Calculated properties

Crystal; Symmetry; System; Theory; Remark; Result; lab value
As2 In5 Sb3; Cm; neutral V_In defect (site 4 of 5), vs. pure elements, 30 atoms/cell; SevenNet-l3i5+D3(BJ) (machine-learned potential); -; ΔEf 1.06 eV; -
In4 N1 P3; P-43m; neutral V_P defect, simulation box of 32 atoms; PBE; -; "mean outward displacement of first-shell atoms from the defect site -0.191 Å; max. displacement of host atoms 0.236 Å"; -
Al6 Nb1 Ti1; C2/m; neutral V_Al defect (next to 8 Al, 3 Nb and 1 Ti), vs. pure elements, 24 atoms/cell; r2SCAN+rVV10; -; ΔEf 3.06 eV; -
Cu1 Pt1; P4/mmm; neutral H_i defect, simulation box of 24 atoms; PBE; -; electronic DOS in a window of about ±0.4 eV centered on the Fermi energy 0.693 states/eV per atom; -
Sn1 Ta1 Te4; P2/m; sheet, 2 monolayers; r2SCAN; -; electronic DOS in a window of about ±0.2 eV centered on the Fermi energy 0.340 states/eV per atom; -
Al1 N5 Sc4; C2/m; -; HSE03; doubtful: the step to a band edge, which was taken from another method's bands, may not hold here; theoretical band gap 0.82 eV; -
alpha-cristobalite silicon(IV) oxide; P41212; (100) surface plane, 10.1 Å slab; PBEsol; -; ionization potential 7.08 eV; SiO2 (amorphous): ionisation energy 9.4 eV
Hf3 Se8 Zr1; P-4m2; -; r2SCAN; -; "cell parameter a 5.291 Å; c-axis lattice parameter 11.39 Å"; -
marcasite iron ditelluride; -; neutral Li_i defect, Te-rich case, periodic cell with 24 atoms; r2SCAN; -; ΔEf 0.41 eV; -
chromic anhydride; Ama2; -; PBE+D3(BJ); -; "cell parameter a 5.750 Å; unit-cell edge length b 8.450 Å; c-axis lattice parameter 4.787 Å"; a = 5.74 Å (oC16, on the paper's own axes)
Ge1 Ni2 Pd3 Si2 V1; Pm; -; PBE; -; "electronic DOS in a window of about ±0.4 eV centered on the Fermi energy 0.657 states/eV per atom; spin polarisation of the electronic states near the Fermi level -1.56 %; largest single-site spin moment (m_max) 1.003 μ_B"; -
Co1 Mn1 S2; R-3m; (11-20) surface plane, 5.3 Å slab; PBE; -; "electronic DOS in a window of about ±0.2 eV centered on the Fermi energy 0.554 states/eV per atom; spin polarisation of the electronic states near the Fermi level -38.56 %; largest single-site spin moment (m_max) 3.733 μ_B"; -
Ru2Si; Pnma; (001) surface, 3.7 Å film; PBE; -; electron work function 4.33 eV; -
Ga2 Y1; P6/mmm; (11-20) surface plane, 6.4 Å slab; PBEsol; -; electron work function 4.05 eV; -
C2 Si1 Zr1; P63mc; -; PBEsol; without LO-TO splitting; highest-frequency Γ mode without LO–TO splitting 799 cm-1; -
Ga4 Se3 Te1; P2/m; -; r2SCAN+D3(BJ); -; "cell parameter a 6.625 Å; unit-cell edge length b 3.845 Å; c-axis lattice parameter 16.36 Å; density ρ 5.129 g/cm3; average nearest-neighbor distance ⟨dNN⟩ 2.467 Å; conventional unit-cell parameter β 90.92 degrees"; -
Hg1 P1 Pt5; P4/mmm; Fe_Pt defect (12-fold site), 1 in every 20 substituted; MACE-MPA-0 (machine-learned potential); -; substitutional energy 0.58 eV; -
dilithium metasilicate; Cmc21; (110) surface plane, 14.0 Å slab; PBEsol; -; theoretical minimum direct energy gap 4.446 eV; -
As1 P1 Ta2; Imm2; (010) surface plane, 8.6 Å slab; PBEsol; -; electronic DOS in a window of about ±0.2 eV centered on the Fermi energy 0.660 states/eV per atom; -
gadolinium monosulfide; Fm-3m; (110) surface plane, 9.8 Å slab; r2SCAN; not the ground state; electron work function 3.09 eV; -
Ge1 Ni1 Ru1 Si1; Pmn21; -; SevenNet-l3i5 (machine-learned potential); -; bulk modulus B 189 GPa; -
tin(II) oxide; -; neutral V_O defect in a sheet, O-rich case, periodic cell with 36 atoms; SevenNet-l3i5 (machine-learned potential); -; ΔEf 3.92 eV; -
cubic perovskite strontium titanium trioxide; -; neutral V_O defect, simulation box of 40 atoms; PBEsol; doubtful: the moment doesn't fit the electron count, so bands are partly filled on this k-mesh; "theoretical maximum gap around the Fermi energy 1.754 eV; theoretical occupied-unoccupied gap 0.000 eV"; undoped SrTiO3 (Pm-3m): band gap 3.2 eV (bulk)
B1 Nb2 P1; P63/mmc; (11-20) surface plane, 5.0 Å slab; PET-MAD-S 1.6 (machine-learned potential); -; specific surface energy 2.97 J m-2; -
N5 Ta1 Ti2 V1 Zr1; Imm2; -; PBE; -; "density ρ 7.898 g/cm3; average nearest-neighbor distance ⟨dNN⟩ 2.140 Å; cell parameter a 3.075 Å; unit-cell edge length b 4.359 Å; c-axis lattice parameter 15.34 Å; average distance from V to its 6 nearest neighbors 2.145 Å"; -
B2 NiAl; Pm-3m; -; PBE; -; "electronic DOS in a window of about ±0.2 eV centered on the Fermi energy 0.420 states/eV per atom; ⟨vF⟩ 6.998 10⁵ m/s"; -
Ga1 In3 S4; P3m1; Cl_S defect (site 1 of 4), 6.25% Cl-doped; PBE+D3(BJ); -; "cell parameter a 3.802 Å; c-axis lattice parameter 16.10 Å; ⟨d⟩ from the doped site to its 3 NNs 2.718 Å; ΔV_atom/V_atom 0.445 %"; -
MoSi2-type AlAu2; I4/mmm; (001) surface plane, 13.1 Å slab; PBEsol; doubtful; electronic DOS in a window of about ±0.2 eV centered on the Fermi energy 0.269 states/eV per atom; -
huanzalaite (magnesium wolframate); -; (001) surface plane, 7.4 Å slab; HSE06@PBE; -; theoretical band gap 4.64 eV; bulk MgWO4 (wolframite, P2/c): band gap 4.06 eV (direct, optical absorption)
rock-salt PbSe; Fm-3m; -; optB88-vdW; -; theoretical band gap 0.29 eV; band gap 0.26 eV (rocksalt, direct)
L10 iron palladium; P4/mmm; (110) surface plane, 7.7 Å slab; AM05; doubtful: it includes the strain energy of another functional's geometry; specific surface energy 2.21 J m-2; -
rutile hafnium(IV) oxide; -; (001) surface plane, 8.0 Å slab; PBE; -; CBM depth below vacuum 2.00 eV; HfO2 (phase not stated): electron affinity 2.7 eV